Calculated properties

Formula  Symmetry  Functional  Result
Li4BaTe3  P4/mmm  HSEsol  calculated minimum direct energy gap 2.04 eV; volumetric mass density 4.46 g/cm^3; decomposition energy ΔE<sub>d</sub> (compound minus competing phases) 22 meV atom⁻¹
MgMn4Te5  C2221  r2SCAN+rVV10  calculated band gap 0.79 eV
K<sub>2</sub>Si<sub>2</sub>S<sub>5</sub>  #146  r2SCAN+rVV10  formation enthalpy -1.11 eV atom⁻¹
Cs<sub>2</sub>HgGeF<sub>6</sub>  #225  DFT-HSE06  calculated band gap 5.03 eV
CsRb<sub>2</sub>P  #225  DFT-HSE06  calculated band gap 1.74 eV
AgBiSnSe3  P3m1  HSEsol  calculated minimum direct energy gap 0.57 eV; volumetric mass density 7.48 g/cm^3; decomposition energy ΔE<sub>d</sub> (compound minus competing phases) 25 meV atom⁻¹
cesium hexafluorohafnate  #225  HSEsol  total magnetic moment per atom 0.00 μB per atom
Ba2MnFeO6  Cc  r2SCAN+U  total magnetic moment per atom 0.00 μB per atom
Fe3P  Fm-3m  DFT-r2SCAN  volume 10.7 Å³ per atom
RbTl<sub>4</sub>Cl<sub>5</sub>  #166  r2SCAN+rVV10  volumetric mass density 6.48 g/cm^3; decomposition energy ΔE<sub>d</sub> (compound minus competing phases) 1 meV atom⁻¹; E<sub>coh</sub> per atom 3.11 eV atom⁻¹
NbAl4  P4/nmm  DFT-r2SCAN  formation enthalpy -0.35 eV atom⁻¹
molybdenum trichloride  #193  r2SCAN+rVV10  calculated band gap 1.88 eV
NbWCl<sub>6</sub>  #5  r2SCAN+U+rVV10  volume 23.2 Å³ per atom
K<sub>3</sub>Pd<sub>2</sub>F<sub>12</sub>  #115  DFT-r2SCAN  largest local moment 0.20 μB; magnetization 0.04 T; absolute value of the spin polarization at E<sub>F</sub> 98 %; magnetic energy difference ΔE = E<sub>other</sub> − E<sub>FM</sub> (lowest-energy other order) 4 meV per magnetic atom
Na5Ag2F8  Cmmm  DFT-r2SCAN  largest local moment 0.38 μB; magnetization 0.06 T; absolute value of the spin polarization at E<sub>F</sub> 91 %; magnetic energy difference ΔE = E<sub>other</sub> − E<sub>FM</sub> (lowest-energy other order) 0.1 meV per magnetic atom
Na<sub>2</sub>NiPdF<sub>6</sub>  #87  DFT-PBE  calculated band gap 0.69 eV